Computed values

At the PBEsol level, diffusion of the interstitial F along the Σ5 (310)[001] symmetric tilt grain boundary in L12 Al3Sc (remark: not checked against measurements; may depend on the cell's width) shows a migration barrier along [001] of 0.69 eV, a migration barrier along the easiest direction, referenced to bulk of 0.18 eV and a migration barrier in the easiest direction minus the bulk's, plus the segregation energy of -1.09 eV.

At the RPBE on r²SCAN geometries level, Y migration by the vacancy mechanism in W (Pm-3n) (on W's site, paired with a vacancy of W) (remark: not checked against measurements) shows a migration energy along [010] of 4.08 eV, an upper bound on the migration barrier for three-dimensional diffusion of 4.69 eV, an E_saddle,max (solute hops) − E_min (solute–vacancy pair) of 4.08 eV and an impurity–vacancy binding energy (positive if attractive) of 1.98 eV.

At the PBEsol level, diffusion of the pair of substitutional Cu and a vacancy on Ni sites in bulk MnP-type NiSi (remark: not checked against measurements) shows an E_m of 2.52 eV.

At the r2SCAN level, vacancy-mediated Os diffusion in pentatitanium trisilicide (Ti5Si3) (P6_3/mcm, #193) (on Ti's site, paired with a vacancy of Ti) (remark: not checked against measurements; activation energies built on it missed their lab check) shows a migration energy along [001] of 3.35 eV, an upper bound on the migration barrier for three-dimensional diffusion of 3.87 eV and an E_saddle,max (solute hops) − E_min (solute–vacancy pair) of 3.35 eV.

At the RPBE level, diffusion of the pair of substitutional S and a vacancy on Si sites along the coincidence interface of tetragonal MoSi2(110) with β-Si3N4(0001) (matched at 3:1 surface cells, rotated by 29.9°, Si3N4 strained by 3.1% and 2.8%) (remark: the same calculation in r2SCAN missed its lab check; an idealized interface) shows a migration barrier along [-111] of 2.51 eV, a migration barrier in the plane, perpendicular to [-111] of 2.51 eV, a migration barrier along the easiest direction, referenced to bulk of 1.46 eV and a migration barrier in the easiest direction minus the bulk's, plus the segregation energy of -0.06 eV.

At the r2SCAN level, Li diffusing interstitially in titanium disilicide (TiSi2) (Cmcm, #63) (axes a < c < b) (remark: not checked against measurements) shows an in-plane migration barrier, (010) plane of 2.19 eV, an activation energy for migration in three dimensions of 2.97 eV and a solution energy at the highest saddle point, relative to bulk Li of 4.21 eV.

At the PBEsol level, S diffusing interstitially in c-boron arsenide (path: the lowest for long-range travel, charge 0) (remark: an unconfirmed saddle; not checked against measurements) shows a migration energy of 0.99 eV, an activation volume for migration (positive when the barrier increases with pressure) of 2.7 Å^3, a dE_m/dε for in-plane biaxial strain, (001) plane (ε > 0 in tension, min. over orientations) of -49 meV/%, a strain derivative of the migration barrier for biaxial strain in the (001) plane (tensile positive), maximum over orientations of -7 meV/%, a min. dE_m/dε over orientations (uniaxial stress ∥ [110], tensile ε > 0) of -149 meV/% and an upper limit over orientations of the slope of hopping barrier versus tensile strain, uniaxial loading along [110] of 142 meV/%.

According to RPBE on r²SCAN geometries, vacancy-mediated Ir diffusion in niobium mononitride (NbN) (P-6m2, #187) (on Nb's site, paired with a vacancy of Nb) (remark: not checked against measurements; activation energies built on it missed their lab check) has an in-plane migration barrier, (001) plane of 3.30 eV, an upper bound on the migration barrier for three-dimensional diffusion of 3.93 eV and an E_saddle,max (solute hops) − E_min (solute–vacancy pair) of 3.14 eV.

According to PBEsol, diffusion of the N self-interstitial along the (10-13) twin boundary in WC-type TaN (remark: not checked against measurements) has a migration barrier along [1-210] of 1.13 eV, a migration barrier along [30-3-2] of 4.53 eV, a migration barrier along the easiest direction, referenced to bulk of -1.09 eV and a migration barrier in the easiest direction minus the bulk's, plus the segregation energy of -5.51 eV.

According to RPBE on r²SCAN geometries, Na diffusing interstitially in trinickel silicide (Ni3Si) (Pm-3m, #221) (remark: not checked against measurements) has an activation energy for migration in three dimensions of 1.56 eV and a solution energy at the highest saddle point, relative to bulk Na of 7.13 eV.

According to r2SCAN, Be migration by the vacancy mechanism in AuAl2 (Fm-3m) (on Al's site, paired with a vacancy of Al) (remark: not checked against measurements; activation energies built on it missed their lab check) has an activation energy for migration in three dimensions of 1.14 eV and an E_saddle,max (solute hops) − E_min (solute–vacancy pair) of 1.14 eV.

According to r2SCAN, Bi migration by the vacancy mechanism in Ru2Al3 (I4/mmm) (on Al's site, paired with a vacancy of Al) (remark: not checked against measurements; an upper bound; activation energies built on it missed their lab check) has an in-plane migration barrier, (001) plane of 1.96 eV, an upper bound on the migration barrier for three-dimensional diffusion of 4.21 eV and an E_saddle,max (solute hops) − E_min (solute–vacancy pair) of 1.08 eV.